Calculated properties

Within r2SCAN molecular dynamics, the recoil ejection of CuBr from the surface of initially adsorbate-free Cu(111) slab with Br added at an areal density of 1.5 nm⁻² (kick along the outward normal to the group CuBr as a whole with ligands that it shared with its neighbours, which has 9 Cu-Cu and 2 Br-Cu bonds to the surface and whose Cu lies 2.02 Å below the highest atom, 0.66 nm² cell at 0 K, one trajectory after a recoil of 5.29 eV) is found to have a CuBr height at 217.18 fs relative to its initial position of 3.55 Å and a CuBr height at 282.95 fs relative to its initial position of 4.02 Å.